Measurements on bulk AgInTe2 (I-42d) find a band gap of 0.95 eV (300 K, thermal gap). At the r2SCAN level, the AgInTe₂ (112̄0) surface [P3m1] (9.1 Å thick film) shows a theoretical band gap of 1.19 eV.